Within WC, YCuZn$_2$ (#225) (remark: doubtful: it includes the strain energy of another functional's geometry) is found to have a formation energy referenced to the Pm-3m phases of YZn and CuZn of 0.377 meV atom⁻¹.